Computed values

adsorbed Ir(CH₂CHCH₂)₂ on the Si-terminated (011) facet of IrSi (axes chosen so that b < a < c) / rev-vdW-DF2 / nearest surface Si distance from adsorbate Ir: 2.33 Å / shortest Ir(adsorbate)–Ir(surface) bond length: 2.78 Å / nearest surface Si distance from adsorbate C: 1.88 Å / nearest surface Ir distance from adsorbate C: 2.23 Å / longest intra-adsorbate C-C bond length: 1.53 Å / longest intra-adsorbate Ir-C bond length: 2.23 Å
gaseous Ga(iPr)3, name: triisopropylgallium / ωB97M-V//ωB97X-D3(BJ) / energy change on structural relaxation of the cation after vertical ionization: -0.84 eV
gas-phase dissociative electron attachment e⁻ + CrO2Me2 → CrO2Me + CH3⁻ / ωB97M-V//ωB97X-D3(BJ) (remark: not checked against measurements; unsure, as CCSD(T) disagrees; the double hybrid and the other functionals disagree) / thermochemical threshold Eth(0 K): 2.18 eV
SiMe2(NMe2)2 adsorbed on bare rutile SnO2(110), coverage 0.78 per nm², intact / r2SCAN+rVV10 (remark: at best metastable, as a reacted form is lower in r2SCAN+rVV10) / deformation energy of the surface: 0.84 eV / deformation energy of the adsorbate: 1.12 eV / interaction term of the adsorption energy, with adsorbate and surface in their deformed geometries: -4.32 eV / Ec^nl contribution to E_ads: -0.87 eV
bare (0001) face of ruthenium, reaction Hf(NEtMe)4 → Hf(NEtMe)3* + NEtMe* (Hf(NEtMe)4 = tetrakis(ethylmethylamido)hafnium) at a full inhibitor layer of acetylacetone (enol) (bound by Hacac → C5H7O2* + ½ H2; 2.5 per nm²), 1.57 nm² cell / optB88-vdW//r2SCAN+rVV10 (remark: not checked against measurements; the inhibitors move aside, over an unknown barrier) / ETS − E(separated reactants): 0.73 eV / Ea from the adsorbed state: 2.15 eV / change in transition-state energy due to the inhibitor (inhibited − uninhibited, most favorable site on each): 3.04 eV / reaction energy to the adsorbed products, relative to the separated reactants: -1.17 eV
wurtzite AlN in P63mc, Si on N's site / r2SCAN / net atomic charge of Si from Bader analysis, defect charge state +5: 1.69 e / net atomic charge of Si from Bader analysis, defect charge state +3: -0.18 e / net atomic charge of Si from Bader analysis, defect charge state +1: -1.69 e / net atomic charge of Si from Bader analysis, defect charge state -1: -2.86 e
gas-phase dissociation HfF(NMe2) → Hf(NMe2) + F / CCSD(T)//ωB97X-D3(BJ) (remark: not checked against measurements) / bond dissociation energy at 0 K: 6.91 eV
polar orthorhombic (Pca21) HfO2 with Zr on 25% of the cation sites, with the dopants filling adjacent cation planes in turn, normal to the polar phase's a axis, stress-free, Hf24Zr8O64 cell, uniform polarization reversal with the polar and spacer layers swapping roles / LDA (remark: not checked against measurements) / E_reversed − E_initial (dopants fixed in place): 0.0 meV per formula unit / ferroelectric polarization Ps along c, half of the total reversal 2P_s: 56.8 μC/cm2